HSE06 ΔSCF on r2SCAN geometries run on c-boron arsenide, Sn_B, charge +1, atom: B with 4 As at 2.05 to 2.08 Å, 3.5 Å from the defect (remark: such values missed their lab check, which had only other elements) finished: B 1s core-level shift relative to the perfect crystal = 0.47 eV
DFT-PBEsol run on polar orthorhombic (Pca21) ZrO₂ with La on 6.25% of the cation sites and Ta on 6.25% of the cation sites, no applied stress, one quasirandom Zr₂₈La₂Ta₂O₆₄ supercell, single-domain homogeneous reversal by way of the T phase (P4_2/nmc) (remark: not checked against measurements; probably an upper bound) finished: energy barrier for polarization reversal = 29.8 meV per formula unit
ωB97M-V//ωB97X-D3(BJ) run on gaseous C2F5COF, name: pentafluoropropionyl fluoride finished: change in cation energy upon geometry optimization from the neutral structure = -0.61 eV
DFT-PBEsol run on Zr at the Mo(001)/TiN(001) coincidence interface, interfacial solute density of one atom per 0.79 nm², 8:9 surface cells in coincidence at 45°, TiN side strained by -0.7% and -0.7% (remark: not checked against measurements; an idealized interface, with no sites tried inside the TiN) finished: E_seg,min (from a bulk Mo substitutional site, negative if bound) = -1.46 eV
rev-vdW-DF2 run on MoO2(acac)2 adsorbed on Mo(110) precovered with 3.4 C2H5 per nm², 1.75 nm² cell, acac: acetylacetonate finished: max. C-O bond length (adsorbate) = 1.42 angstrom, d_C–H of the adsorbed species = 1.15 angstrom
DFT-PBEsol run on polar orthorhombic (Pca21) Hf0.5Zr0.5O2 with Si on 6.25% of the cation sites, (001) film at -3% biaxial strain, one quasi-random Hf15Zr15Si2O64 cell, uniform polarization reversal with oxygen crossing the cation planes, through Pbcm (remark: the same calculation in r2SCAN+rVV10 missed its lab check; real films switch at far lower fields) finished: forward intrinsic coercive field (maximum-slope estimate from the switching path) = 24.0 MV/cm, theoretical intrinsic coercivity from the steepest slope of the polarization-reversal path, backward = 18.7 MV/cm
ωB97M-V//ωB97X-D3(BJ) run on gas-phase DEA channel ZnCl(O₂CH) + e⁻ → ZnCl⁻ + O₂CH (remark: not checked against measurements) finished: thermochemical threshold E_th(0 K) = 2.30 eV
PBEsol on rescaled r2SCAN geometries run on MoP in P-6m2, free-standing 0.84 nm thick (10-10) film, 6 atomic layers, unlike faces with the top one P-terminated, with 9.7 F atoms/nm² adsorbed in an ordered layer on the top face, 300 K, current along [0001] (remark: not checked against measurements) finished: Sharvin conductance per unit width with E_F shifted by -0.2 eV = 7.82 G₀/nm, Sharvin conductance per unit width with E_F shifted by -0.1 eV = 8.20 G₀/nm, Sharvin conductance per unit width with E_F shifted by +0.1 eV = 7.65 G₀/nm, Sharvin conductance per unit width with E_F shifted by +0.2 eV = 6.05 G₀/nm
r2SCAN ΔSCF on r2SCAN+rVV10 geometries run on bare Ir(111) slab, surface Ir atom (bonded to 9 Ir, and to N of the adsorbate; 0.2 Å above the adsorbate-free surface's top heavy atom; one of 3 alike) beside intact adsorbed HfCp(NMe2)3, adsorbed at an areal density of 0.98/nm² (remark: its lab check passed, but had no case like this) finished: Ir 4f7/2 BE (vs. E_F, one-point calibration to experiment) = 60.63 eV, Ir 4f7/2 relative binding energy (substrate line set to zero) = -0.18 eV, Ir 4f7/2 initial-state shift vs. the substrate line = -0.29 eV, final-state contribution to the Ir 4f7/2 core-level shift relative to the substrate peak = 0.11 eV
RPBE ΔSCF on r2SCAN+rVV10 geometries run on clean RuAl(110), surface Al atom (bonded to 6 Ru and 2 Al, and to O of the adsorbate; 0.1 Å above the adsorbate-free surface's top heavy atom) beside intact adsorbed AlMe2(OiPr), adsorbed at an areal density of 1.00/nm² (remark: its lab check passed, but had no case like this; at best metastable, as a reacted form is lower) finished: Al 2p3/2 relative binding energy (substrate line set to zero) = 0.68 eV
HSE06-D3(BJ)//r2SCAN+rVV10 run on SnF4(001), reaction Sn* + F* + Hacac(g) → Sn(acac)* + HF(g) at a top Sn atom (originally bonded to 6 F), 1.65 nm² cell (remark: not checked against measurements) finished: ΔE_uptake of the ligand = -0.53 eV
RPBE//rev-vdW-DF2 run on the reaction CH3O* → HCHO* + H* on Ru(10-15) (remark: not checked against measurements) finished: reaction energy relative to isolated adsorbed species, without coadsorbate interactions = -0.01 eV
DFT (r2SCAN) run on amorphous InGaZnO₄ with a low mass density of 4.75 g cm⁻³, O atom (bonded to 1 In and 2 Ga at 1.86 to 2.23 Å), non-defective cell, melt-quench realization 5 (remark: such values missed their lab check; a learned potential made the glass) finished: ¹⁷O quadrupole coupling constant (C_Q) = 4.80 MHz, η (EFG) = 0.48
HSE06 on r2SCAN geometries run on amorphous InGaZnO_x (In/Ga/Zn molar ratio 4/1/1), In atom (bonded to 6 O; 3.61 Å from the defect) at an O vacancy holding one H (charge +1; as H on metal; the missing O was bonded to 2 In, 1 Ga and 1 Zn; nearest metals In at 2.1 Å, Ga at 2.1 Å, In at 2.2 Å, Zn at 2.4 Å and Zn at 3.4 Å) (remark: such values missed their lab check, which had only other elements; a learned potential made the glass) finished: quadrupole coupling constant C_Q of ¹¹⁵In = -284 MHz
RPBE on r2SCAN+rVV10 geometries run on single Ga atom on freestanding pristine monolayer 1T-HfS₂ (remark: the same calculation in r2SCAN+rVV10 missed its lab check; may not be converged) finished: transition-state energy for penetration relative to the free atom = 2.48 eV
r2SCAN+rVV10 run on tBuCOOH adsorbed on amorphous SiO2 with 4.1 F per nm², not dissociated, surface concentration 0.69E14 cm-2 (remark: not checked against measurements; one small patch, and a learned potential made the glass; the surface is metastable, as it has a lower form) finished: adsorption energy, negative when adsorption is favourable = -0.68 eV